Computed values

PBEsol predicts that H2PdRb2 (001) (I4/mmm, no. 139) (12.7-Å-thick slab) has a valence band maximum below the vacuum level of 1.96 eV.

r²SCAN predicts that AsInTeZn (11-20) (R3m, no. 160) (10.7-Å-thick slab) has a valence band maximum below the vacuum level of 5.26 eV.

WC predicts that IrSiTe (010) (P21/c, no. 14) (12.5-Å-thick slab) has a valence band maximum below the vacuum level of 4.99 eV.

PBEsol gives the (110) surface of RaO (radium oxide) (Fm-3m, no. 225) (4.0-Å-thick slab) a valence band maximum below the vacuum level of 3.05 eV.

r²SCAN predicts that Ga4InPSb4 (11-20) (R3m, no. 160) (4.3-Å-thick slab) has a valence band maximum below the vacuum level of 5.18 eV.

HSE06 predicts that O4STe (100) (Ima2, no. 46) (9.9-Å-thick slab) has a valence band maximum below the vacuum level of 7.09 eV.

LDA gives a sheet of PtSSe (P-3m1, no. 164) (1L) (remark: doubtful) a valence band maximum below the vacuum level of 6.54 eV.

PBEsol predicts that a (110) film of Cs2Ga2As2O (about 8 Å thick (on the ordered crystal's own axes), with Rb for the outermost Cs) has a valence band maximum below the vacuum level of 3.29 eV.

r²SCAN+D3(BJ) predicts that the (100) surface of GaS (gallium(II) sulfide) (Pnnm, no. 58) (10.4-Å-thick slab) has a valence band maximum below the vacuum level of 5.86 eV. In experiments on GaS (P63/mmc), the ionisation energy is 6.5 eV.

HSE06+D3(BJ) gives a sheet of MoSe6VW (Cm, no. 8) (2-layer stack) (remark: doubtful) a valence band maximum below the vacuum level of 5.63 eV.

HSE06@PBE gives GeO8Sn2Zn2 (100) (C2/m, no. 12) (5.2-Å-thick slab) a valence band maximum below the vacuum level of 8.43 eV.

PBEsol+SOC gives a (10-10) film of BaO (barium oxide) (approximately 8 Å thick) a valence band maximum below the vacuum level of 2.82 eV.

PBEsol gives the (11-20) surface of SrZnO2 (R-3m) (5.7 Å film) a valence band maximum below the vacuum level of 4.39 eV.

HSE06 predicts that a neutral oxygen monovacancy in a sheet of ScOBr (scandium oxybromide) (24 atoms per supercell) has a valence band maximum below the vacuum level of 5.68 eV.

LDA predicts that the (110) surface of SbPS4 (antimony thiophosphate) (C2221, no. 20) (5.4-Å-thick slab) has a valence band maximum below the vacuum level of 6.09 eV.

HSE06 predicts that KTe2Y (10-10) (R-3m, no. 166) (7.7-Å-thick slab) has a valence band maximum below the vacuum level of 4.87 eV.

PBEsol gives the (001) surface of CsKO (C2/m) (20.3 Å film) a valence band maximum below the vacuum level of 1.99 eV.

PBEsol gives the (10-10) surface of Fr2ThI6 (P-3m1) (7.3 Å film) a valence band maximum below the vacuum level of 5.54 eV.

PBEsol predicts that the (10-10) surface of NaLuO2 (R-3m) (9.5 Å film) has a valence band maximum below the vacuum level of 2.79 eV.

r²SCAN+D3(BJ) gives a sheet of UB2O6 (C2) (2 layers) a valence band maximum below the vacuum level of 8.28 eV.

r²SCAN predicts that F8Ni2Pt (001) (C2/m, no. 12) (8.3-Å-thick slab) (remark: not the ground state) has a valence band maximum below the vacuum level of 7.39 eV.

LDA predicts that AlGaN4Sc2 (010) (C2/m, no. 12) (4.6-Å-thick slab) has a valence band maximum below the vacuum level of 4.20 eV.

GAM gives a sheet of Al2Mg2Se3Te2 (P-3m1, no. 164) (1L) a valence band maximum below the vacuum level of 4.91 eV.

EV93 predicts that Br6Hg2KNa (11-20) (R-3, no. 148) (7.1-Å-thick slab) has a valence band maximum below the vacuum level of 6.43 eV.